First-principles data

cassiterite (tin(IV) oxide), N_O-Sb_Sn pair, charge +1, spin 1/2, about Cs symmetry, nucleus: Sb with 5 O at 1.98 to 2.01 Å and 1 N at 2.07 Å, part of the defect, 2.07 Å from the atom with the most spin by PBEsol on HSE06 geometries (remark: the isotropic part lacks core polarization; in a test radical the isotropic part was over 25% off the all-electron value) → isotropic ¹²¹Sb hyperfine coupling a -239 MHz, axial ¹²¹Sb hyperfine coupling b (A∥ = a + 2b) -7.27 MHz
gaseous AlMe(O2CH), name: (formato)(methyl)aluminium by binary-encounter-Bethe (BEB) theory on G0W0 levels//ωB97X-D3(BJ) (remark: not checked against measurements) → electron-impact ionization rate coefficient (Maxwellian electrons, kT = 2 eV) 5.2e-16 m³/s, electron-impact ionization rate coefficient (Maxwellian electrons, kT = 3 eV) 3.1e-15 m³/s, electron-impact ionization rate coefficient (Maxwellian electrons, kT = 5 eV) 1.7e-14 m³/s, electron-impact ionization rate coefficient (Maxwellian electrons, kT = 10 eV) 8e-14 m³/s
TiSi2 (Cmcm), Cl migration by the interstitial mechanism, on the way Cl takes a site of Si and pushes that atom out, in the fastest direction, along [001], under 1 bar each of HCl and H2, as if the solution stayed dilute and no compound formed by r²SCAN+rVV10 + harmonic transition-state theory on rescaled r²SCAN geometries and vibrations (remark: not checked against measurements; one hop wasn't confirmed by a DFT saddle, so a barrier may be higher; reaching this path from the most stable site may cost more) → log10 of the permeability in atoms/(m s) (100 °C) -87.8, log10 of the permeability in atoms/(m s) (400 °C) -40.9, log10 of the permeability in atoms/(m s) (800 °C) -19.1
C2H5 on O/Mo(110) at an O precoverage of 10.7 atoms/nm², 1.12 nm² surface supercell by rev-vdW-DF2 (remark: the layer has a lower arrangement that the search missed) → net Bader charge on the adsorbate -0.30 e, work function change on adsorption -0.39 eV, highest harmonic wavenumber of the adsorbate 2997 cm-1
heavily Mg-doped InAlP2 (P-4m2) with 3.12% substitution on the Al sublattice (3.4×10²⁰ cm⁻³), non-SOC calculation, ordered alloy host at its undoped r2SCAN lattice constants, periodic neutral impurity array by r²SCAN (remark: not checked against measurements) → Fermi level below the valence band edge 0.143 eV, Fermi level below the conduction band edge 2.051 eV
SiO2 (amorphous, surface OH: 4.1 nm⁻²), band of the bend of OH bonded to Si (the highest in wavenumber of 3 such; one mode per cell) at the reacting site before the step O-H* + Si(nPr)(OMe)3 → O-Si(OMe)3* + C3H8, 1.5 nm² supercell by rev-vdW-DF2 (remark: such values missed their lab check in r2SCAN+rVV10; one small patch, and a learned potential made the glass) → harmonic wavenumber 1143 cm-1
initially clean Cu2O(111) with 9.7 adsorbed HCl molecules per nm², surface unit cell of 1.24 nm² by r²SCAN+rVV10 (remark: a rebuilt layer, which a real surface needn't reach; from a provisional projection) → mean ICOHP of the intact back bonds to Cu, O before the modification (surface Cu bonded to 1 Cl of the added atoms) -1.39 eV, mean ICOHP of the intact back bonds to Cu, O after the modification (surface Cu bonded to 1 Cl of the added atoms) -1.27 eV
CO2 adsorbed on the Ir(211) surface precovered with 7.3 × 10^14 CO/cm², 1.09 nm² surface supercell by r²SCAN+rVV10//rev-vdW-DF2 (remark: the same calculation in rev-vdW-DF2 missed its lab check on clean surfaces; the layer rearranges into a lower form than its reference) → adsorption energy (negative if bound) -0.68 eV, change in adsorption energy from the clean surface (positive if weaker) 0.12 eV
fluorine substituting for sulfur in a free-standing 2H Janus MoSSe single layer by dielectric-dependent range-separated hybrid r²SCAN (remark: such values missed their lab check) → transition level above valence band (+1/0) 1.41 eV, transition level below conduction band (+1/0) 1.19 eV, transition level relative to the vacuum level (+1/0) -4.93 eV, transition level above valence band (0/-1) 2.41 eV, transition level below conduction band (0/-1) 0.19 eV, transition level relative to the vacuum level (0/-1) -3.93 eV
hydroxyl-covered hexagonal La2O3(0001) bearing 10.0 OH groups per square nanometer, C atom (in C6H18N3Zr; bonded to 3 H and N; one of 6 alike) of the adsorbed product of the step O-H* + Zr(NMe2)4 → O-Zr(NMe2)3* + HNMe2, adsorbed at an areal density of 0.83/nm² by HSE06 ΔSCF on r²SCAN+rVV10 geometries (remark: not checked against measurements; one of several forms of this termination; the surface is metastable, as it has a lower form; the product may have lower forms; a little less sure, as it converged slowly) → core-level C 1s binding-energy shift (relative to C bonded to 3 H and N in gaseous Zr(NMe2)4, a mean over 8 such atoms) -1.93 eV
amorphous GeS2, one Kr atom by transition-state theory on PBE0-D3(BJ) on r²SCAN+rVV10 geometries (remark: not checked against measurements; a learned potential made the glass; uncertain by an order of magnitude or more; a real film may be far more permeable; in some cells what the saddle joins is unconfirmed, or the barrier is only a lower bound for its path) → log10 of the permeability in mol/(m s Pa) (dilute gas, 25 °C, median over 5 cells) -23.3, log10 of the permeability in mol/(m s Pa) (dilute gas, 200 °C, median over 5 cells) -19.9, log10 of the permeability in mol/(m s Pa) (dilute gas, 400 °C, median over 5 cells) -18.2
a 6-atom Nb cluster on TiN(111), with a full layer of O in the places of the next N, lowest form found, unreacted with the surface by PBEsol (remark: the same calculation in r2SCAN+rVV10 missed its lab check; a larger cell may hold a lower, longer shape; an idealized termination) → binding energy per atom against isolated adatoms (positive if bound) -0.13 eV, energy to detach one atom as an isolated adatom 0.65 eV, energy per atom relative to the bulk metal 1.72 eV
molybdenum hemicarbide (Mo2C) (Pbcn), vacancy-mediated lithium diffusion, on the Mo site, paired with a V_Mo, axes a < c < b by RPBE on r²SCAN geometries (remark: not checked against measurements) → solute-vacancy binding energy (positive if they attract) 0.32 eV
a-InGaZnO (In:Ga:Zn = 3:2:1), O atom (bonded to 2 In and 1 Ga; 2.75 Å from the defect) at interstitial H (charge -1; as a hydroxyl; nearest metals In at 2.6 Å, Zn at 2.6 Å, In at 2.7 Å, Ga at 2.8 Å and Ga at 3.0 Å) by r²SCAN (remark: not checked against measurements; a learned potential made the glass; it may ionize in a larger cell; metals trap two of the electrons, and in HSE06 such forms are almost never as stable as charge +1; without the cell's charged background, about 0.2 eV higher per unit of positive charge; with the core hole its sign may differ) → initial-state O 1s binding-energy shift (relative to its element's mean in the defect-free film) 0.15 eV, initial-state O 1s binding-energy shift (relative to the same atom without the defect) -0.06 eV
fluorinated (001) surface of monoclinic HfO2 with a bridging F coverage of 7.6 nm⁻², Ti atom (bonded to 4 Cl, and to O of the surface) of intact adsorbed TiCl4, adsorbed at an areal density of 0.95/nm² by r²SCAN on r²SCAN+rVV10 geometries (remark: one of several forms of this termination; the surface is metastable, as it has a lower form; less sure, as electrons probably drifted into a level that the hole pulls down) → Bader charge of Ti (with the core hole, counting its charge) 1.83 e, adsorbate's gain of Bader electrons with the core hole (which overstates the charge transfer) 0.37
NbC (Fm-3m), interstitial N, under 1 bar of N2, if no compound forms by RPBE on rescaled r²SCAN geometries (remark: not checked against measurements; the defect's cell may have distorted, which slightly raises its energy) → log10 of the solubility in N atoms per host atom (100 °C) -58.3, log10 of the solubility in N atoms per host atom (400 °C) -33.7, log10 of the solubility in N atoms per host atom (800 °C) -22.3